Computed values

O-covered Mo(110) (0.50 ML, threefold sites, 2×1), O atom (in CH3O; bonded to C, and to 3 Mo of the surface) of reacted SiMe3(OMe) (split into C3H9Si (on O) and CH3O (on Mo)), surface concentration Γ = 0.89 nm⁻² | r2SCAN on r2SCAN+rVV10 geometries (remark: other products may be lower) | Bader charge of O (ground state): -1.17 e | Bader charge of O (with the core hole, counting its charge): -0.76 e | adsorbate's gain of Bader electrons with the core hole (which overstates the charge transfer): 0.48
alpha-Al2O3 (R-3c), Cl on O's site next to interstitial H, charge 0, atom: O with 3 Al at 1.83 to 1.92 Å, 2.7 Å from the defect | DFT-r2SCAN | Bader charge of O (ground state): -1.65 e | change in the Bader charge of O (from the perfect crystal): 0.02 e
InGaZnO4 (P2/m), Hf on In's site, Ga and Zn ordered in rows, charge +1, on the In site with 6 O at 2.17 to 2.23 Å, atom: O with 2 Ga at 1.86 to 2.06 Å and 2 Zn at 2.04 Å, 5.0 Å from the defect | DFT-r2SCAN | Bader charge of O (ground state): -1.30 e | change in the Bader charge of O (from the perfect crystal): 0.00 e
(111) surface of TiN with a full oxygen overlayer where the next nitrogen layer would lie and hydrogen on every third oxygen atom, O atom (bonded to C, and to Ti of the surface; accepting an H bond from O) of intact adsorbed hexafluoroacetylacetone (enol), surface concentration Γ = 1.08 nm⁻² | r2SCAN on r2SCAN+rVV10 geometries (remark: an idealized termination; a bond of the surface opens) | Bader charge of O (ground state): -1.10 e | Bader charge of O (with the core hole, counting its charge): -0.69 e | adsorbate's gain of Bader electrons with the core hole (which overstates the charge transfer): 0.54
amorphous SiO2 surface with Si-CH3 species at an areal density of 4.1 nm⁻², surface O atom (bonded to 2 Si, and to Zr of the adsorbate; 1.5 Å below the adsorbate-free surface's top heavy atom; one of 2 alike) beside intact adsorbed ZrCl4, surface concentration Γ = 0.69 nm⁻² | r2SCAN on r2SCAN+rVV10 geometries (remark: one small patch, and a learned potential made the glass; at best metastable, as a reacted form is lower) | Bader charge of O (ground state): -1.61 e | Bader charge of O (with the core hole, counting its charge): -0.93 e | range of the initial-state O 1s shifts over the like atoms (highest less lowest): 0.31 eV
β-Ga2O3 (C2/m), C on O's site next to interstitial H, charge -1, on the O site with 3 Ga at 1.84 to 1.94 Å, atom: O with 4 Ga at 1.83 to 2.19 Å, 2.8 Å from the defect | DFT-r2SCAN | Bader charge of O (ground state): -1.31 e | change in the Bader charge of O (from the perfect crystal): 0.00 e
clean Rh(111), O atom (in C4O4W; bonded to C, and to Rh of the surface) of reacted W(CO)6 (split into C4O4W (on Rh) and 2 × CO (on Rh)), surface concentration Γ = 1.01 nm⁻² | r2SCAN on r2SCAN+rVV10 geometries (remark: other products may be lower) | Bader charge of O (ground state): -1.11 e | Bader charge of O (with the core hole, counting its charge): -0.75 e | adsorbate's gain of Bader electrons with the core hole (which overstates the charge transfer): 0.87
HfZrO4 (Pc), W on Hf's site next to a vacancy of Hf, polar orthorhombic phase, Hf and Zr in alternate (001) planes, charge -2 | DFT-r2SCAN | Bader charge of O (one atom 3.7 Å from the defect's centre): -1.25 e | Bader charge of O (one atom 3.9 Å from the defect's centre, the lower in value of 2 sorts there): -1.32 e | Bader charge of O (one atom 3.9 Å from the defect's centre, the higher in value of 2 sorts there): -1.25 e | Bader charge of O (one atom 4.0 Å from the defect's centre): -1.31 e | Bader charge of O (one atom 4.2 Å from the defect's centre): -1.26 e | Bader charge of Zr (one atom 4.7 Å from the defect's centre): 2.67 e
a-ZrO2 between two TiN(001) contacts (5.2 extra O/nm²), added O atom (bonded to 2 Ti at 1.99 to 2.00 Å and 2 Zr at 2.20 to 2.67 Å; 1.9 Å into the amorphous ZrO2 from the electrode's outer plane) at interstitial O (1.9 Å into the amorphous ZrO2 from the electrode's outer plane) in a stack | DFT-r2SCAN (remark: one small model of the interface; includes a wider rearrangement of the stack) | Bader charge of O (ground state): -1.22 e | gain of electrons on the atom with a core hole (in the bands within about 1 eV of the Fermi level): -0.01
orthorhombic-phase Hf0.5Zr0.5O2 layer contacted on both sides by W(001), with oxygen added at 6.0 atoms nm⁻², O atom (bonded to 2 W at 2.03 to 2.17 Å and 2 Zr at 2.13 to 2.20 Å; 2.4 Å from the defect's centre; 1.5 Å outside the electrode's outer plane that the polarization points towards) at interstitial H (0.4 Å outside the electrode's outer plane that the polarization points towards) in a stack | DFT-r2SCAN (remark: one small model of the interface; the stack has a lower, rebuilt form) | Bader charge of O (ground state): -1.27 e
tetragonal rutile tin(IV) oxide, Os dopant on a Sn site (Os_Sn), in the q = +2 charge state | DFT-r2SCAN | Bader charge of O (mean over 2 atoms 1.9 Å from the defect's centre): -1.05 e | Bader charge of O (mean over 4 atoms 2.0 Å from the defect's centre): -1.09 e | Bader charge of Sn (mean over 2 atoms 3.2 Å from the defect's centre): 2.56 e | Bader charge of O (mean over 4 atoms 3.6 Å from the defect's centre): -1.27 e | Bader charge of Sn (mean over 3 atoms 3.7 Å from the defect's centre): 2.57 e | Bader charge of Sn (one atom 3.8 Å from the defect's centre): 2.57 e
one additional O atom incorporated in an amorphous Ta50C25N25 matrix, single-cell value, topmost saddle of the optimal percolation path, neighbors Ta (2.04 Å), Ta (2.08 Å), Ta (2.09 Å) | DFT-r2SCAN (remark: a learned potential made the glass) | Bader charge of O: -1.26 e | rough partial volume of O: 8.6 Å³ | largest displacement of a host atom (one of N): 1.66 Å